First-principles data

compound	case	functional	remark	energy of the heaped or upright form less the flat-lying form [eV]
a 2-atom Pt cluster on bare GaN(10-10)	unreacted with the surface	rev-vdW-DF2	the same calculation in r2SCAN+rVV10 missed its lab check	1.66
Mo6 cluster adsorbed on graphene	without surface reaction	DFT (PBEsol)	the same calculation in r2SCAN+rVV10 missed its lab check	-2.22
Al_2 cluster on α-cristobalite SiO₂(101) with 4.9 single silanols per nm²	without surface reaction	DFT (PBEsol)	the same calculation in r2SCAN+rVV10 missed its lab check	-0.01
a 4-atom Rh cluster on bare MgO(100)	unreacted with the surface	DFT (PBEsol)	the same calculation in r2SCAN+rVV10 missed its lab check	-0.71